amorphous SiO2 with 4.1 OH per nm², band of the Si-O stretch of O bonded to C and Si (mixed with the C-C stretch of CH3 bonded to C; one mode per cell) at the reacting site after the step O-H* + SiMe3(OEt) → O-SiMe2(OEt)* + CH4, 1.5 nm² cell / rev-vdW-DF2 (remark: such values missed their lab check in r2SCAN+rVV10; one small patch, and a learned potential made the glass; the product may have lower forms) / wave number (harmonic) 915 1/cm